Computed values

Crystal & Space group & Case & Theory & Remark & Result & experiment \\
\hline
Nb3SbS6 & P63/mcm & - & r2SCAN+rVV10 & - & V/N 19.9 Å3/atom & - \\
tetragonal Pd$_{14}$FeTi$_{5}$ & P4/m & - & r²SCAN & - & bulk modulus B$_{0}$ 188 GPa & - \\
rhombohedral TiMnF$_{6}$ & R$\bar{3}$ & - & r2SCAN+U & - & V/N 14.0 Å3/atom & - \\
orthorhombic MnCuO$_{2}$ & Pnma & - & r2SCAN+U & - & modulus of rigidity (G) 45 GPa; Young's modulus E 121 GPa & - \\
hexagonal FeScSi & P$\bar{6}$2m & - & r²SCAN & - & highest magnetic moment on any atom 2.66 μ_B; magnetisation μ$_{0M}$ 0.00 T; magnitude of the spin polarization at the Fermi level 0.00 %; energy gain of the FM state over the most stable alternative spin configuration -35 meV per magnetic atom & - \\
tetragonal Fe$_{8}$Ge & I4/mmm & - & PBEsol+DMFT at 600 K with a fixed double counting & - & magnetic-ion character at the poorer band edge in DMFT, set to 0 if gapless or if a wide band determines the gap 0.00 % & - \\
triclinic VPt$_{2}$O$_{7}$ & P$\bar{1}$ & spin polarization neglected & r2SCAN+rVV10 & - & mass density 8.81 g/cm^3; cohesive energy 4.93 eV/atom; DOS(E$_{F}$) 0.529 per eV per atom & - \\
IrI2Br2 & P-1 & no spin & r2SCAN+rVV10 & - & V/N 31.3 Å3/atom & - \\
monoclinic MoMn$_{2}$F$_{7}$ & C2 & - & r2SCAN+U & - & formation enthalpy -2.86 eV/atom & - \\
CaRuSiO5 & C2/c & - & r²SCAN & - & V/N 11.6 Å3/atom & - \\
orthorhombic MgGeO$_{3}$ & C222$_{1}$ & - & r²SCAN & - & r2SCAN electronic dielectric constant 2.68 & - \\
TiTa2W2B4C3 & P-6m2 & (11-20) surface & PBEsol & - & surface energy γ 3.82 J/m2 & - \\
B2 MgO & - & - & r²SCAN & - & theoretical energy gap 3.49 eV & MgO (phase not stated): band gap = 7.8 eV (bulk value, approximate) \\
trigonal Be$_{2}$CaP$_{2}$ & P$\bar{3}$m1 & compare: elements & LDA & - & theoretical E$_{g}$ (LDA) 0.53 eV & - \\
orthorhombic GaCo$_{4}$Mn$_{2}$ & Immm & - & r²SCAN & - & V/N 11.5 Å3/atom & - \\
orthorhombic TlNaBr$_{4}$ (100) surface & P2$_{1}$2$_{1}$2$_{1}$ & - & r2SCAN+rVV10 & - & surface energy γ 0.13 J/m2 & - \\
NiCuAg3 & P4/nmm & - & r²SCAN & the magnetic order is undecided & highest magnetic moment on any atom 0.67 μ_B; magnetisation μ$_{0M}$ 0.00 T; magnitude of the spin polarization at the Fermi level 0.00 %; energy gain of the FM state over the most stable alternative spin configuration 0.0 meV per magnetic atom & - \\
monoclinic BeZn$_{2}$O$_{3}$ & P2$_{1}$ & - & r²SCAN & - & theoretical energy gap 2.52 eV & - \\
K3CrH7 & Fmm2 & - & r²SCAN & - & modulus of rigidity (G) 15 GPa; Young's modulus E 39 GPa & - \\
rhombohedral Co$_{6}$Ta$_{6}$Si & R$\bar{3}$m & - & r²SCAN & the magnetic order is undecided & highest magnetic moment on any atom 1.63 μ_B; magnetisation μ$_{0M}$ 0.00 T; magnitude of the spin polarization at the Fermi level 0.00 %; energy gain of the FM state over the most stable alternative spin configuration -1 meV per magnetic atom & - \\
monoclinic Pd$_{3}$RuP$_{5}$ & C2/c & spin polarization neglected & r2SCAN+rVV10 & - & formation enthalpy -0.41 eV/atom & - \\
triclinic NiBi$_{2}$SiS$_{6}$ & P$\bar{1}$ & - & r2SCAN+rVV10 & - & formation enthalpy -0.47 eV/atom & - \\
triclinic Hf$_{7}$SiO$_{16}$ & P1 & - & r²SCAN & - & formation enthalpy -3.62 eV/atom & - \\
tetragonal Mn$_{4}$Ge & I4/m & - & r2SCAN, by a search for non-collinear orders & - & net magnetic moment (non-collinear calculation) 0.00 μB per formula unit & - \\
LiCaFeF6 & P-31c & - & r2SCAN+U & - & bulk modulus B$_{0}$ 68 GPa & - \\
monoclinic AlMn$_{2}$NiLi$_{2}$O$_{8}$ & C2/m & - & r²SCAN & - & net magnetic moment μ 0.00 μ_B/atom & - \\
trigonal ZrGa$_{2}$NiN$_{4}$ & P3m1 & - & r²SCAN & - & V/N 11.1 Å3/atom & - \\
tetragonal Sn$_{5}$Fe$_{3}$La$_{2}$ & I$\bar{4}$2m & - & r²SCAN & - & net magnetic moment μ 0.00 μ_B/atom & - \\
monoclinic Be$_{4}$ZnTe$_{5}$ & P2$_{1}$ & - & r2SCAN+rVV10 & - & theoretical energy gap 2.37 eV & - \\
tetragonal Ir$_{6}$AlPt$_{2}$Cu$_{3}$S$_{16}$ & I$\bar{4}$2m & - & HSE06 & - & theoretical energy gap 1.51 eV & - \\
orthorhombic Ti$_{3}$C & Immm & - & r2SCAN+DMFT at 600 K with a fixed double counting, paramagnetic & - & DMFT gap in the paramagnetic phase 0.0 eV; mass enhancement m*/m from DFT+DMFT 1.16; DMFT Sommerfeld coefficient per mole of formula units 9.6 mJ/(mol K²); DMFT instantaneous local magnetic moment 1.58 μ_B; long-lived local magnetic moment (DMFT) 0.11 μ_B & - \\
monoclinic Mn$_{3}$V$_{2}$C$_{3}$ (10$\bar{2}$) surface & C2/m & - & r²SCAN & - & surface energy γ 1.57 J/m2 & - \\